DFT results

formula	space group	system	theory	remark	result
orthorhombic Si2C3	Imma	+1.6% biaxial strain in the (010) plane	HSE06+D3(BJ)	-	strain energy E_s 11.44 meV per atom; mean in-plane stress σ_∥ (positive = tensile) 10.71 GPa
wolframite-type MgWO4	P2/c	+0.5% biaxial strain in the (001) plane	SevenNet-0 (machine-learned potential)	-	strain energy E_s 0.360 meV per atom; mean in-plane stress σ_∥ (positive = tensile) 1.009 GPa
orthorhombic Ga2Sn4BiAs	Aem2	+1.2% biaxial strain in the (001) plane	HSE06	-	strain energy E_s 1.961 meV per atom; mean in-plane stress σ_∥ (positive = tensile) 0.809 GPa
orthorhombic Pb4Sn3S7	Imm2	-4.5% uniaxial strain along [100]	PET-OMat-S (machine-learned potential)	-	strain energy E_s 8.509 meV per atom; uniaxial stress (tension positive) -2.252 GPa
orthorhombic ordered In0.4Ga0.6As	Imm2	+3% biaxial strain in the (001) plane	MACE-MPA-0 (machine-learned potential)	-	strain energy E_s 8.306 meV per atom; mean in-plane stress σ_∥ (positive = tensile) 1.724 GPa
Hg2Cd3Te5	R3m	-1% biaxial strain in the (11-20) plane	Stillinger-Weber (force field)	-	strain energy E_s 1.528 meV per atom; mean in-plane stress σ_∥ (positive = tensile) -0.729 GPa
bcc chromium	-	+1% biaxial strain in the (001) plane, other dimensions held	PBEsol	doubtful: two programs disagree under PBEsol	strain energy E_s 3.773 meV per atom
CuAl2-type AgIn2	-	+1.5% uniaxial strain along [001], other dimensions held	HISS	doubtful: the k-mesh, or the interpolation on it, may be too coarse	strain energy E_s 1.375 meV per atom; uniaxial stress (tension positive) 1.027 GPa
monoclinic PbZrO3 (PZO)	P2_1/m	+2.4% uniaxial strain along [010]	PBEsol	-	strain energy E_s 3.121 meV per atom; uniaxial stress (tension positive) 3.179 GPa
orthorhombic ScPtAuCu	Pmmm	+0.75% biaxial strain in the (001) plane	SevenNet-0 (machine-learned potential)	-	strain energy E_s 0.888 meV per atom; mean in-plane stress σ_∥ (positive = tensile) 1.174 GPa
Au7Ni2	P-31m	-1% uniaxial strain along [1-100]	EAM (force field)	-	strain energy E_s 0.516 meV per atom; uniaxial stress (tension positive) -1.064 GPa
brookite titanium dioxide	Pbca	+3.6% shear strain between [001] and [100]	SevenNet-l3i5+D3(BJ) (machine-learned potential)	-	strain energy E_s 4.026 meV per atom; shear stress 3.306 GPa
tetragonal K4WO5	I4	+2% biaxial strain in the (110) plane	PET-OMat-S (machine-learned potential)	-	strain energy E_s 0.562 meV per atom; mean in-plane stress σ_∥ (positive = tensile) 0.325 GPa
monoclinic ordered Cs0.75Rb0.25SnBi	Cm	-4.5% uniaxial strain along [001], other dimensions held	r2SCAN	-	strain energy E_s 10.93 meV per atom; uniaxial stress (tension positive) -1.789 GPa
monoclinic Li2CdSiS2Se2	Cc	+0.75% biaxial strain in the (001) plane	CHGNet 0.3.0 (machine-learned potential)	-	strain energy E_s 0.304 meV per atom; mean in-plane stress σ_∥ (positive = tensile) 0.235 GPa
zinc-blende SiGe	F-43m	+2% uniaxial strain along [001]	PET-OMat-S (machine-learned potential)	-	strain energy E_s 2.936 meV per atom; uniaxial stress (tension positive) 2.163 GPa
tetragonal IrPdNi4Ge4Si2	I4mm	+2.4% biaxial strain in the (100) plane, other dimensions held	MACE-MPA-0 (machine-learned potential)	-	strain energy E_s 13.04 meV per atom; mean in-plane stress σ_∥ (positive = tensile) 5.719 GPa
monoclinic LaPt4CuGa2	C2/m	+1.5% biaxial strain in the (001) plane	SevenNet-l3i5 (machine-learned potential)	-	strain energy E_s 4.800 meV per atom; mean in-plane stress σ_∥ (positive = tensile) 2.844 GPa
cubic HfFe2Al	Fm-3m	+2% uniaxial strain along [110]	SevenNet-0 (machine-learned potential)	-	strain energy E_s 2.691 meV per atom; uniaxial stress (tension positive) 3.053 GPa
Hg4ZnSe4Te	Imm2	+2% biaxial strain in the (001) plane	GAM	-	strain energy E_s 2.677 meV per atom; mean in-plane stress σ_∥ (positive = tensile) 0.712 GPa
monoclinic BaTi2O5 (barium dititanate)	C2/m	+2.25% shear strain between [100] and [010]	SevenNet-l3i5 (machine-learned potential)	-	strain energy E_s -0.214 meV per atom; shear stress 1.592 GPa
trigonal TiVCSi	P-3m1	-2.4% uniaxial strain along [0001]	PET-OMAD-S (machine-learned potential)	-	strain energy E_s 5.831 meV per atom; uniaxial stress (tension positive) -6.463 GPa
monoclinic ordered Cd0.5Hg0.25Zn0.25Te	Cm	+4.5% shear strain between [001] and [010]	Stillinger-Weber (force field)	-	strain energy E_s 3.957 meV per atom; shear stress 0.860 GPa
trigonal CoNi4Al5	P3m1	-1.2% biaxial strain in the (0001) plane	EAM (force field)	doubtful: it relaxed to a cell whose proportions differ from the given one's by over 8%	strain energy E_s 1.685 meV per atom; mean in-plane stress σ_∥ (positive = tensile) -1.664 GPa
NaLa2TaO6	P21/c	+1.5% shear strain between [010] and [001]	r2SCAN	-	strain energy E_s 0.647 meV per atom; shear stress 1.004 GPa
PdNi2B	Cmcm	+1% biaxial strain in the (001) plane	MACE-MPA-0 (machine-learned potential)	-	strain energy E_s 1.616 meV per atom; mean in-plane stress σ_∥ (positive = tensile) 2.418 GPa
monoclinic HfZr5C3N3	Cm	-1.2% biaxial strain in the (001) plane	PET-MAD-S 1.6 (machine-learned potential)	-	strain energy E_s 5.369 meV per atom; mean in-plane stress σ_∥ (positive = tensile) -5.835 GPa
InSe (indium monoselenide)	-	isolated sheet, +1.6% uniaxial strain along a shortest lattice vector, other dimensions held	PET-OMAD-S+D3(BJ) (machine-learned potential)	-	strain energy E_s 1.329 meV per atom; uniaxial stress (tension positive) 0.786 N/m
orthorhombic Nb11Ru	Immm	-1.5% uniaxial strain along [010]	MACE-MPA-0 (machine-learned potential)	-	strain energy E_s 2.977 meV per atom; uniaxial stress (tension positive) -3.551 GPa
tetragonal TaAs (tantalum arsenide)	I4_1md	+3.6% shear strain between [110] and [001]	PET-OMAD-S (machine-learned potential)	-	strain energy E_s 6.133 meV per atom; shear stress 3.197 GPa
orthorhombic Cr2TaMoC4	Pmm2	+1.5% uniaxial strain along [010], other dimensions held	MACE-MPA-0 (machine-learned potential)	-	strain energy E_s 4.162 meV per atom; uniaxial stress (tension positive) 9.075 GPa
tetragonal Pt5CuP	P4/mmm	+2.4% uniaxial strain along [100]	PET-MAD-S 1.6 (machine-learned potential)	-	strain energy E_s 4.277 meV per atom; uniaxial stress (tension positive) 3.855 GPa